Calculated properties

aqueous conversion of [Zn(C7H6N2)(OH)(H2O)2]⁺ (tetrahedral, singlet, ligand bound by 1 ring N, protonated at ring N) to [Zn(C7H5N2)(H2O)5]⁺ (octahedral, singlet, ligand bound by 1 ring N), balanced by liquid water; ligand, in any protonation state: benzimidazole
functional: ωB97M-V/SMD//B3LYP-D4 with no outer waters
remark: not checked against measurements
ΔG°(25 °C): 18.9 kJ/mol

aqueous conversion of [La(C5H7O2)(H2O)7]²⁺ (tricapped trigonal prismatic, singlet, ligand bound by 2 carbonyl O) to [La(C5H7O2)(H2O)5]²⁺ (capped octahedral, singlet, ligand bound by 2 carbonyl O), balanced by liquid water; ligand, in any protonation state: acetylacetonate
functional: r2SCAN-D4/SMD//B3LYP-D4 with no outer waters
remark: not checked against measurements
ΔG°(25 °C): 13.4 kJ/mol

aqueous conversion of [InCl(OH)(H2O)4]⁺ (octahedral, singlet) to [InCl(OH)(H2O)5]⁺ (pentagonal bipyramidal, singlet), equation balanced using liquid H2O
functional: ωB97M-V/SMD//B3LYP-D4 with no outer waters
remark: not checked against measurements
ΔG°(25 °C): 11.5 kJ/mol

the aqueous conversion of [Ca(HPO4)(H2O)7] (dodecahedral, singlet, ligand bound by 1 phosphoryl O, protonated at phosphoryl O) to [Ca(HPO4)(H2O)5] (octahedral, singlet, ligand bound by 1 phosphoryl O, protonated at phosphoryl O), balanced by liquid water; ligand, in any protonation state: phosphate
functional: PBE0-D3(BJ)/SMD//B3LYP-D4 with no outer waters
remark: not checked against measurements
ΔG°(25 °C): -10.2 kJ/mol

the aqueous conversion of [SbCl(OH)2] (trigonal pyramidal, singlet) to [SbCl(OH)2(H2O)] (seesaw, singlet), balanced by liquid water
functional: ωB97M-V/SMD//B3LYP-D4 with 12 explicit outer waters and a learned potential's vibrations
remark: not checked against measurements; unsure by about 10 kJ/mol
ΔG°(25 °C): 2.0 kJ/mol

aqueous conversion of [Fe(OH)2(H2O)4]⁺ (distorted octahedral, sextet) to [Fe(OH)2(H2O)3]⁺ (trigonal bipyramidal, sextet), equation balanced using liquid H2O
functional: LC-ωPBE-D3(BJ)/SMD//B3LYP-D4 with no outer waters
remark: not checked against measurements
ΔG°(25 °C): 0.6 kJ/mol

aqueous conversion of [La(C6H4O2)(H2O)7]⁺ (capped square antiprismatic, singlet, ligand bound by 2 phenolic O) to [La(C6H4O2)(H2O)5]⁺ (capped octahedral, singlet, ligand bound by 2 phenolic O), balanced by liquid water; ligand, in any protonation state: catecholate
functional: ωB97M-V/SMD//B3LYP-D4 with no outer waters
remark: not checked against measurements
ΔG°(25 °C): 0.5 kJ/mol

aqueous conversion of [Cu(C2H2N3)(H2O)5]⁺ (octahedral, doublet, ligand bound by 1 ring N) to [Cu(C2H2N3)(H2O)4]⁺ (square pyramidal, doublet, ligand bound by 1 ring N), balanced by liquid water; ligand, in any protonation state: 1,2,4-triazole
functional: ωB97M-V/SMD//B3LYP-D4 with no outer waters
remark: not checked against measurements
ΔG°(25 °C): 1.8 kJ/mol

the aqueous conversion of [Al(C2H5NO2)(OH)(H2O)4]²⁺ (octahedral, singlet, ligand bound by 1 carboxyl O, protonated at amine N) to [Al(C2H4NO2)(H2O)4]²⁺ (octahedral, singlet, ligand bound by 1 amine N and 1 carboxyl O), balanced by liquid water; ligand, in any protonation state: glycinate
functional: PBE0-D3(BJ)/SMD//B3LYP-D4 with no outer waters
remark: not checked against measurements
ΔG°(25 °C): -2.8 kJ/mol

the aqueous conversion of [CrCl(H2O)4]⁺ (square pyramidal, quintet) to [CrCl(H2O)3]⁺ (square planar, quintet), balanced by liquid water
functional: LC-ωPBE-D3(BJ)/SMD//B3LYP-D4 with no outer waters
remark: not checked against measurements
ΔG°(25 °C): 7.7 kJ/mol

the aqueous conversion of [ReOF5(H2O)] (pentagonal bipyramidal, singlet) to [ReOF5] (octahedral, singlet), balanced by liquid water
functional: LC-ωPBE-D3(BJ)/SMD//B3LYP-D4 with no outer waters
remark: not checked against measurements
ΔG°(25 °C): -13.4 kJ/mol

aqueous conversion of [Zn(C6H6O7)(H2O)3] (octahedral, singlet, ligand bound by 1 alcohol OH and 2 carboxyl O, protonated at carboxyl O and coordinated alcohol O) to [Zn(C6H6O7)(H2O)4] (octahedral, singlet, ligand bound by 1 alcohol OH and 1 carboxyl O, protonated at carboxyl O and coordinated alcohol O), balanced by liquid water; ligand, in any protonation state: citrate
functional: PBE0-D3(BJ)/SMD//B3LYP-D4 with no outer waters
remark: not checked against measurements
ΔG°(25 °C): 6.7 kJ/mol

aqueous conversion of [Fe(H2NSO3)(H2O)5]²⁺ (octahedral, sextet, ligand bound by 1 sulfuryl O) to [Fe(H3NSO3)(OH)(H2O)4]²⁺ (octahedral, sextet, ligand bound by 1 sulfuryl O, protonated at amide N), balanced by liquid water; ligand, in any protonation state: sulfamate
functional: r2SCAN-D4/SMD//B3LYP-D4 with no outer waters
remark: not checked against measurements
ΔG°(25 °C): 2.9 kJ/mol

aqueous conversion of [Hf(HPO4)(H2O)6]²⁺ (dodecahedral, singlet, ligand bound by 2 phosphoryl O, protonated at phosphoryl O) to [Hf(HPO4)(H2O)7]²⁺ (tricapped trigonal prismatic, singlet, ligand bound by 2 phosphoryl O, protonated at phosphoryl O), balanced by liquid water; ligand, in any protonation state: phosphate
functional: LC-ωPBE-D3(BJ)/SMD//B3LYP-D4 with no outer waters
remark: not checked against measurements
ΔG°(25 °C): 36.5 kJ/mol

the aqueous conversion of [CoF2(H2O)4] (octahedral, quartet) to [CoF2(H2O)2] (tetrahedral, quartet), balanced by liquid water
functional: ωB97M-V/SMD//B3LYP-D4 with no outer waters
remark: not checked against measurements
ΔG°(25 °C): 4.8 kJ/mol

the aqueous conversion of [Hf(H3SiO4)(OH)(H2O)5]²⁺ (distorted pentagonal bipyramidal, singlet, ligand bound by 1 O, protonated at O ×3) to [Hf(H3SiO4)(OH)(H2O)4]²⁺ (octahedral, singlet, ligand bound by 1 O, protonated at O ×3), balanced by liquid water; ligand, in any protonation state: silicate
functional: PBE0-D3(BJ)/SMD//B3LYP-D4 with no outer waters
remark: not checked against measurements
ΔG°(25 °C): 0.1 kJ/mol